Simulation summary

* orthorhombic CuAl7 in Cmmm, no. 65: DFT-PBE (remark: doubtful: the k-mesh, or the interpolation on it, may be too coarse) DOS near EF (about ±0.2 eV) 0.364 states/eV per atom
* hexagonal MoTaTe4 in P-6m2, no. 187: rev-vdW-DF2 unit cell dimension a 3.606 Å, length of lattice vector c 13.90 Å